First-principles data

[r2SCAN+rVV10] K4Ce3PmS8 in R-3m: electron band mass = 1.30 mₑ
[r2SCAN+U] Cs2RbMn2F7 in I4/mmm: shear modulus G = 20.0 GPa, Young's modulus E = 52.3 GPa, Poisson coefficient = 0.31, crystallographic density Dx = 4.61 g/cm^3, bulk modulus under hydrostatic loading = 45.2 GPa, elastic anisotropy (universal index) = 0.70
[r2SCAN shifted to the HSE06 gap] LiAgF4 in C2/c: energy at which direct absorption first reaches 1 per micrometre = 3.63 eV, computed absorption onset energy minus bandgap = 0.24 eV, energy at which direct absorption first reaches 10 per micrometre = 4.26 eV, α at 589 nm (direct transitions only) = 0.00 per μm, ideal solar cell efficiency for a 0.5 μm thick absorber with direct absorption only = 0.7 %
[r2SCAN shifted to the HSE06 gap] InAsO3 in Pnma: static refractive index n(0) = 2.12, electronic contribution to the dielectric constant = 4.49, real refractive index (589 nm) = 2.18, birefringence Δn at long wavelengths = 0.057, birefringence at a wavelength of 589 nm = 0.053, Abbe no. = 23
[r2SCAN+rVV10] Nd3CBr5 in P-1: dNN(C–C) = 1.40 angstrom, first-neighbor distance r(Nd–C) = 2.30 angstrom, first-neighbor distance r(Nd–Br) = 2.87 angstrom
[r²SCAN] Sr6GeO8 in Fm-3m: average partial charge on strontium by Bader partitioning = 1.55 e, average partial charge on germanium by Bader partitioning = 2.37 e, average partial charge on oxygen by Bader partitioning = -1.46 e
[HSE06] C17H17ClIN3O in Cc: computed energy band gap = 3.61 eV
[r²SCAN] Ba3In4Sn2 in C2/m: volume per atom = 35.5 Å³/atom
[r²SCAN] MgZr2Ru5B2 in P4/mbm: Im ε_inter at ħω = 3 eV = 22, Im ε_inter at ħω = 5 eV = 12
[r²SCAN] calcium cyanamide in P2_1/c: average partial charge on calcium by Bader partitioning = 1.60 e, average partial charge on carbon by Bader partitioning = 1.71 e, average partial charge on nitrogen by Bader partitioning = -1.66 e
[r2SCAN+rVV10] Na6CdBr6Cl2 in Fm-3m: formation energy per atom = -1.73 eV/atom
[r²SCAN] CeMnSe3 in P2_1/m: saturation magnetisation μ_0M_s = 0.49 T, DOS spin polarization at EF = 96 %
[r²SCAN] LiMgRhO4 in Imma: average partial charge on lithium by Bader partitioning = 0.91 e, average partial charge on magnesium by Bader partitioning = 1.75 e, average partial charge on rhodium by Bader partitioning = 1.82 e, average partial charge on oxygen by Bader partitioning = -1.12 e
[r²SCAN] YSc5Pd6 in Cmmm: average partial charge on yttrium by Bader partitioning = 1.65 e, average partial charge on scandium by Bader partitioning = 1.59 e, average partial charge on palladium by Bader partitioning = -1.60 e
[r2SCAN+U] PaNbMoO6 in P-31c: magnetic moment = 0.00 μ_B/atom
[r2SCAN+rVV10] C7H9N2O4P in P-1: average Bader volume per C atom = 10.7 Å³, average Bader volume per H atom = 3.7 Å³, average Bader volume per P atom = 2.9 Å³, average Bader volume per O atom = 17.5 Å³, average Bader volume per N atom = 17.1 Å³